LaMg6In4 [P-6m2] / r²SCAN / formation energy per atom: -0.24 eV/atom
RbLiZrF6 [P-31c] / r²SCAN / formation energy per atom: -3.65 eV/atom
Sc$_{2}$RuPtGa$_{4}$ [Amm2] / r²SCAN / formation energy per atom: -0.75 eV/atom
Sr4LaMn5O15 [C2/m] / r²SCAN+U / formation energy per atom: -2.64 eV/atom
RbKGeSeS2 [C2/m] / r²SCAN+rVV10 / formation energy per atom: -1.09 eV/atom
Hf$_{2}$MoAl [P4/mmm] / r²SCAN / formation energy per atom: -0.29 eV/atom
Nb$_{4}$NiP [P4/mcc] / r²SCAN / formation energy per atom: -0.50 eV/atom
C$_{14}$H$_{18}$N$_{2}$Ni$_{2}$O$_{14}$ [P$\bar{1}$] / r²SCAN+U+rVV10 / formation energy per atom: -0.72 eV/atom
Fe$_{5}$GaAl$_{2}$ [I4/mmm] / r²SCAN / formation energy per atom: -0.11 eV/atom
Tl$_{2}$TiSb$_{2}$Se$_{6}$ [C2/m] / r²SCAN+rVV10 / formation energy per atom: -0.62 eV/atom
Sc$_{2}$MgPt$_{4}$In [P4/mmm] / r²SCAN / formation energy per atom: -1.07 eV/atom
Ca3Ga2Si2 [C2/m] / r²SCAN / formation energy per atom: -0.55 eV/atom
Cs2HgF [C2/m] / r²SCAN+rVV10 / formation energy per atom: -1.53 eV/atom
ThTe$_{2}$Cl$_{2}$ [C2/m] / r²SCAN+rVV10 / formation energy per atom: -1.71 eV/atom
Pd$_{4}$Cu$_{3}$Ga [I4/mmm] / r²SCAN / formation energy per atom: -0.35 eV/atom
PdAuBr$_{4}$ [P$\bar{1}$] / r²SCAN+rVV10 / formation energy per atom: -0.23 eV/atom
Na3V(CO3)(PO4) [P21/m] / r²SCAN+U / formation energy per atom: -2.26 eV/atom
SrMgCdBr$_{6}$ [P$\bar{3}$1c] / r²SCAN+rVV10 / formation energy per atom: -1.69 eV/atom
CaRhPtGa2 [P4/nmm] / r²SCAN / formation energy per atom: -0.89 eV/atom
Ba$_{4}$CaMn$_{2}$O$_{9}$ [P321] / r²SCAN+U / formation energy per atom: -2.77 eV/atom
SrCaMg$_{2}$Si$_{2}$ [P$\bar{3}$m1] / r²SCAN / formation energy per atom: -0.42 eV/atom
La$_{2}$Se$_{3}$ [R$\bar{3}$c] / r²SCAN+rVV10 / formation energy per atom: -2.25 eV/atom; vs experiment: La2Se3 (cubic, I-43d): formation enthalpy = -933 kJ/mol (298 K)
RbLiCrTe$_{3}$ [P2$_{1}$/m] / r²SCAN+rVV10 / formation energy per atom: -0.78 eV/atom
La$_{5}$Pb$_{3}$As [P6$_{3}$/mcm] / r²SCAN / formation energy per atom: -1.05 eV/atom